Calculated properties

tetragonal Al₅Ni₂Co₂Rh (110) (space group P4/mmm), 4.0 Å film by PBEsol+SOC (remark: doubtful) → work function 4.8 eV